Computed values

- Zn$_{4}$S$_{3}$Se (space group I4/mmm): r²SCAN formation energy per atom -0.64 eV/atom
- CdZnSeTe (space group I2$_{1}$2$_{1}$2$_{1}$), under 8 GPa: r²SCAN average volume per atom 25.3 Å3/atom
- Al$_{2}$Sc$_{3}$N$_{5}$ (space group C2/m): PBEsol static ε$_{r}$ 42.5
- SrAg2SiS3Se (space group P1): r²SCAN lowest zone-center optical phonon frequency (negative if imaginary) 48.33 cm-1